Simulation summary

Calculations on Sc on Si's site next to interstitial F in 4H-SiC (P63mc) (4H polytype, charge -1, spin 1/2, on the quasi-cubic site of Si, about C1 symmetry) with r2SCAN on HSE06 geometries (remark: this charge is never the stable one) yield a net spin on all the C atoms of 0.85 electrons, a net spin on all the F atoms of 0.02 electrons, a net spin on all the Sc atoms of 0.10 electrons and a net spin on all the Si atoms of 0.03 electrons.
With DD-PBE0 on HSE06 geometries, we obtain for a nearest-neighbor S_C–Si_C pair in cubic diamond (carbon) (charge -1, spin 1/2, about Cs symmetry, nucleus: Si with 3 C at 1.72 to 1.73 Å and 1 S at 1.93 Å, part of the defect, 2.73 Å from the atom with the most spin) a net spin on the atom (in its Voronoi cell) of 0.012 electrons.
Calculations on initially bare bixbyite Y2O3(111), after replacing 3.1 O per nm² by S (1.94 nm² cell) with rev-vdW-DF2//r2SCAN+rVV10 yield a shift of the vacuum level from the unmodified surface (against the potential deep in the slab) of 1.70 eV.
With DFT-r2SCAN, we obtain for an O atom (bonded to 1 In and 2 Ga; 3.49 Å from the defect) at two interstitial H from a split H2 (charge 0; as one H on metal and a hydroxyl; the metals nearest to either H are Zn at 1.6 Å, Zn at 2.5 Å, In at 2.6 Å, In at 2.6 Å and In at 2.8 Å) in amorphous InGaZnO_x (In/Ga/Zn molar ratio 1/1/2) (remark: not checked against measurements; a learned potential made the glass; with the core hole its sign may differ) an initial-state O 1s binding-energy shift (relative to its element's mean in the defect-free film) of 0.65 eV and an initial-state O 1s binding-energy shift (relative to the same atom without the defect) of 0.25 eV.